Calculated properties

K2NaInCl6 (P21/c) / r2SCAN+rVV10 / energy separation between the two highest valence bands: 0.00 eV
CePdHg (P-62m) / r2SCAN / V/N: 23 Å^3/atom
SrLaCu2Si2 (P-3m1) / r2SCAN / principal EFG component Vzz at the Sr site: -4.20 ×10²¹ V/m² / EFG asymmetry (Sr): 0.00 / magnitude of the Sr quadrupole coupling constant: 31.0 MHz / highest zero-field quadrupole resonance frequency of the Sr nuclei: 5.16 MHz / principal EFG component Vzz at the La site: -3.64 ×10²¹ V/m² / EFG asymmetry (La): 0.00
Ba2PdCuZn6 (Fm-3m) / r2SCAN / Re εr at 633 nm wavelength: 4.9 / imaginary part of the dielectric function at 633 nm: 25
rhombohedral perovskite CsGeCl3 / r2SCAN + spin-orbit coupling / spin-splitting energy ΔE (VB): 6 meV / valence-band spin-splitting constant: 0.24 eV Å / conduction-band split-off energy: 0.16 eV / conduction-band spin splitting Δc: 51 meV / SOC-induced spin-splitting parameter α (conduction band): 0.75 eV Å
Ta2WFe (Fm-3m) / r2SCAN / shortest Ta–Fe bond length: 2.73 Å / shortest Ta–W bond length: 2.73 Å
distorted perovskite CaHfS3 / r2SCAN / bulk modulus B: 78 GPa
Rb2TcI4Br2 (I4/mmm) / r2SCAN+rVV10 / m* of holes parallel to the (001) plane: 0.55 m₀ / c-axis hole effective mass: 27 m₀
Y2GeBr2 (R-3m) / r2SCAN+rVV10 / mn* parallel to the (001) plane: 0.25 m₀
Ca3Ti2Si3O12 (Ia-3d) / HSE06 / computed energy band gap: 3.1 eV
CaCu5P2 (Immm) / r2SCAN / optical absorption per unit volume of a small spherical particle in water between 400 and 700 nm: 16 μm²/μm³ / optical absorption per unit volume of a small spherical particle in water between 700 and 1350 nm: 12 μm²/μm³
Ca4CuAg (C2/c) / r2SCAN / number of electrons in occupied 3d states per Cu atom: 9.9 / normalized first moment of the occupied Cu 3d projected density of states about EF: -2.97 eV / number of electrons in occupied 4d states per Ag atom: 9.9 / normalized first moment of the occupied Ag 4d projected density of states about EF: -5.11 eV
Cu3Co3Te2O16 (P1) / r2SCAN+U / ΔE to next VB (same spin): 0.18 eV
MgHfRhPt (F-43m) / r2SCAN / shortest Hf–Rh bond length: 2.77 Å / shortest Mg–Pt bond length: 2.77 Å / shortest Mg–Rh bond length: 2.77 Å
Ag3Te2 (Ibam) / r2SCAN / Re εr at 633 nm wavelength: 6.4 / imaginary part of the dielectric function at 633 nm: 2.5
C15H8BrCl2FO (Pc) / r2SCAN+rVV10 / V/N: 12 Å^3/atom